Calculated properties

the fourth transition state in the aqueous cleavage of the Si-N bond of Si(NH2)3-N(SiH3)2 (a cluster model of silicon nitride) by acid hydrolysis with H3O⁺, 3 further explicit waters, etchant at 1 mol/L, associative path; at this point: H transfer by B3LYP-D4/C-PCM → distance between the central Si and the leaving N 1.945 Å, abs(ν_imag) 214 cm-1
intermediate in the aqueous cleavage of the Si-N bond of Si(NHSiH3)3-NH2 (a cluster model of silicon nitride) by HCl, 3 further explicit waters, etchant at 1 mol/L, its parts already together, associative path; at this point: adduct by B3LYP-D4/C-PCM → distance between the central Si and the leaving N 1.945 Å, new Si–Cl bond length 2.421 Å, angle between the newly formed bond and the leaving-group bond 179 deg
post-reactive complex for NH3 + Si(OCH3)(OSiH3)3 → CH3OH + Si(NH2)(OSiH3)3 (gas phase), singlet; second reactant: a molecular model of a methoxy group; surface modeled: silica by ωB97X-D3(BJ) → Si–N distance (bond formed in the reaction) 1.73 Å, Si–N Mayer BO (bond made in the reaction) 1.20
the third intermediate in the aqueous cleavage of the Si-N bond of Si(NH2)F2-NH2 (a cluster model of silicon nitride) by HF2⁻, 3 further explicit waters, etchant at 1 mol/L, associative path; at this point: adduct by B3LYP-D4/C-PCM → distance between the central Si and the leaving N 1.980 Å